First-principles data

We ran r²SCAN+rVV10 on the (110) surface of KSrN4 [I41/amd] and found that its work function Φ is 2.01 eV. When the (010) surface of MnAu3Al [P21/m] is calculated with DFT (r2SCAN), the work function Φ is 4.76 eV. When the Mo₄Nb₃Ti₂(011̄1) surface [P3̄m1, no. 164] is calculated with r²SCAN+rVV10, the work function Φ is 3.59 eV. When the Fe₆Ga₃Mn(102̄) surface [P2₁/m, no. 11] is calculated with DFT (r2SCAN), the work function Φ is 4.29 eV. When the Hf₂IrNZr(130) surface [Cmcm, no. 63] is calculated with DFT (r2SCAN), the work function Φ is 3.95 eV. We ran r²SCAN+rVV10 on the Cd₂In₉Na₃(110) surface [Immm, no. 71] and found that its work function Φ is 3.43 eV. When the (131) surface of YCo3Ni2 [Cmmm] is calculated with DFT (r2SCAN), the work function Φ is 4.05 eV. We ran DFT (r2SCAN) on the GeTh₂(211) surface [I4/mcm, no. 140] and found that its work function Φ is 3.44 eV. When the BiCa₄Hg₃(114) surface [I4/mmm, no. 139] is calculated with DFT (r2SCAN), the work function Φ is 3.17 eV. When the (041) surface of Ru5Si3 [Pbam] is calculated with DFT (r2SCAN), the work function Φ is 4.83 eV. When the Ca₂CuNi₂(010) surface [Cmce, no. 64] (spin polarisation off) is calculated with r²SCAN+rVV10, the work function Φ is 2.82 eV. We ran DFT (r2SCAN) on the Al₃CuNb₂(210) surface [P4₃32, no. 212] and found that its work function Φ is 4.18 eV. We ran DFT (r2SCAN) on the MAB phase AlB₂Mn₂(061) surface [Cmmm, no. 65] and found that its work function Φ is 4.39 eV. We ran r²SCAN+rVV10 on the Ag₂Sn₂Sr(101) surface [I4/mmm, no. 139] and found that its work function Φ is 3.37 eV. When the Ag₄Zr₃(112) surface [I4/mmm, no. 139] is calculated with DFT (r2SCAN), the work function Φ is 3.82 eV. We ran r²SCAN+rVV10 on the NdO₆Pa₂(011̄3) surface [P3̄m1, no. 164] and found that its work function Φ is 2.58 eV.